With r2SCAN+rVV10, we obtain for monoclinic HfO2 of space group P21/c doped with La at a 6.25% cation-site fraction and H at a 3.12% anion-site fraction (zero stress, one Hf30La2O62H2 special quasirandom structure (SQS)) a mass per unit volume of 9.883 g/cm3 and an effective frequency of the polar phonons of 341 cm-1.
Calculations on tetragonal (P42/nmc) Hf0.5Zr0.5O2 with Zn on 6.25% of the cation sites and W on 6.25% of the cation sites (stress-free, one quasi-random Hf14Zr14Zn2W2O64 cell) with r2SCAN+rVV10 (remark: the tetragonal cell is distorted, and is tetragonal only on average) yield a mass per unit volume of 8.219 g/cm3.
With DFT-PBEsol, we obtain for Mo randomly substituted for Ti in titanium disilicide (TiSi2) (space group Fddd) (concentration 9% on the titanium sublattice, 2.9 per 100 sites overall) a mass per unit volume of 4.36 g/cm3 and a relative volume difference from the pristine crystal with the same number of sites (uncertain by 0.5 percentage points or more) of -0.4 %.
With rev-vdW-DF2, we obtain for solid Mo(C11H19N2)2(NtBu)Cl2 (C11H19N2 has SMILES CC(C)(C)c1cc(C(C)(C)C)[n-]n1) (molecular crystal, space group P21/c, 4 formula units per primitive cell, an ordered model of a disordered crystal) a volumetric mass density of 1.313 g/cm3 and a cell edge length parallel to the unique axis of 17.081 Å.
Calculations on W randomly substituted for Rh in rhodium (Rh) (space group Fm-3m) (defect-to-lattice-site ratio 5.8:100) with DFT-PBEsol yield a mass per unit volume of 13.2 g/cm3 and a relative volume difference from the pristine crystal with the same number of sites (uncertain by 0.5 percentage points or more) of 0.9 %.
With r2SCAN+rVV10, we obtain for polar orthorhombic (Pca21) HfO2 with N on 3.12% of the anion sites and compensating vacancies on 1.56% of the O sites ((001)-oriented film, 0% biaxial strain, Hf32O61N2 supercell) a mass per unit volume of 10.493 g/cm3 and an effective frequency of the polar phonons of 314 cm-1.
With rev-vdW-DF2, we obtain for solid Mg4(OiPr)4(Me)4 (P2/c molecular crystal with 2 formula units in the primitive unit cell) a volumetric mass density of 1.086 g/cm3 and a cell edge length parallel to the unique axis of 9.473 Å.
With DFT-PBEsol, we obtain for Zr randomly substituted for Sc in scandium trialuminide (Al3Sc) (space group Pm-3m) (concentration 48% on the scandium sublattice, 12.0 per 100 sites overall) a mass per unit volume of 3.64 g/cm3 and a relative volume difference from the pristine crystal with the same number of sites (uncertain by 0.5 percentage points or more) of -0.3 %.
Calculations on atomic site-swapping disorder in Zr3Al (space group Pm-3m) (long-range order parameter S = 0.74, with 1 fully ordered and 0 fully disordered) with DFT-PBEsol yield a mass per unit volume of 6.10 g/cm3 and a relative volume difference from the pristine crystal with the same number of sites (uncertain by 0.5 percentage points or more) of 0.9 %.
Calculations on polar orthorhombic (Pca21) Hf0.5Zr0.5O2 with Ho on 12.5% of the cation sites and compensating vacancies on 3.12% of the O sites (zero stress, one Hf14Zr14Ho4O62 special quasirandom structure (SQS)) with r2SCAN+rVV10 yield a mass per unit volume of 8.236 g/cm3 and an effective frequency of the polar phonons of 286 cm-1.
Calculations on Pca2₁ Hf0.5Zr0.5O2 with Sc on 9.38% and P on 9.38% of the cation sites (zero stress, one Hf13Zr13Sc3P3O64 special quasirandom structure (SQS)) with r2SCAN+rVV10 yield a mass per unit volume of 7.372 g/cm3 and an effective frequency of the polar phonons of 299 cm-1.
Calculations on solid Re(C8H7)(CO)3 (C8H7 has SMILES C1=Cc2ccc[c-]2C1) (P-1 molecular crystal with 2 formula units in the primitive unit cell) with rev-vdW-DF2 yield a volumetric mass density of 2.507 g/cm3 and a lowest zone-centre optical phonon wavenumber of 25 cm-1.
Calculations on Zn randomly substituted for Al in nickel monoaluminide (NiAl) (space group Pm-3m) (concentration 50% on the aluminum sublattice, 25.0 per 100 sites overall) with DFT-PBEsol yield a mass per unit volume of 7.52 g/cm3 and a relative volume difference from the pristine crystal with the same number of sites (uncertain by 0.5 percentage points or more) of -0.8 %.
With r2SCAN+rVV10, we obtain for the tetragonal polymorph of Hf0.25Zr0.75O2 (P42/nmc) with titanium replacing 6.25% of the host cations (zero stress, one Zr23Hf7Ti2O64 special quasirandom structure (SQS)) a mass per unit volume of 6.950 g/cm3.
Calculations on solid Yb(C11H24N3)(C5H5)2 (C11H24N3 has SMILES CC(C)[N-]C(=NC(C)(C)C)NC(C)C) (molecular crystal of Pbca symmetry, primitive cell containing 8 formula units) with rev-vdW-DF2 yield a volumetric mass density of 1.604 g/cm3, a smallest unit cell dimension of 10.816 Å, a median(a, b, c) of 14.829 Å and a largest of the lattice parameters a, b and c of 25.900 Å.
Calculations on Co randomly substituted for Si in dicobalt silicide (Co2Si) (space group Pnma) (defect concentration 9% on the Si sublattice, 3.1 per 100 sites overall, FM starting configuration) with DFT-PBEsol yield a mass per unit volume of 8.03 g/cm3 and a relative volume difference from the pristine crystal with the same number of sites (uncertain by 0.5 percentage points or more) of 0.3 %.